Calculated properties

Within r2SCAN+SOC, a (100) slab of orthorhombic Zn₂CdTe₃ (Cmc2₁, #36) (slab thickness = 19.7 Å) (remark: doubtful: it includes the strain energy of another functional's geometry) is found to have a surface energy of 0.26 J m-2.

Within r2SCAN+rVV10, neutral Va(As) in monoclinic Al₆P₄AsSb (Pm, #6) (48-atom host supercell, chemical potentials taken from the elemental phases) (remark: doubtful: it includes the strain energy of another functional's geometry) is found to have a formation energy of 4.38 eV.